Computed values

formula & space group & case & theory & valence band maximum below the vacuum level [eV] \\
\hline
alpha-NaS & P-62m & (10-10) surface, 17.6 Å film & PW91 & 3.72 \\